HSE06 gives PtTe (R-3m, #166) an electronic density of states near the Fermi level (within about 0.4 eV) of 0.379 states/eV per atom. r2SCAN-L gives CaB2NbO6 (R-3, #148) an electronic density of states near the Fermi level (within about 0.4 eV) of 0.694 states/eV per atom.